We ran rVV10 on Li₂CS₃ (space group P2₁/m) and found that its lowest optical phonon at the zone centre (negative if imaginary) is 48.75 cm⁻¹.
We ran PBEsol+D3(BJ) on Ba₂HfSe₄ (space group I4/mmm) and found that its lowest optical phonon at the zone centre (negative if imaginary) is -49.37 cm⁻¹.